First-principles data

1. ScRh2Pt2In3 [Cm]: r²SCAN mixing energy relative to ScRh<sub>4</sub>In<sub>3</sub> and ScPt<sub>4</sub>In<sub>3</sub> in the R-3m structure 2.560 meV per atom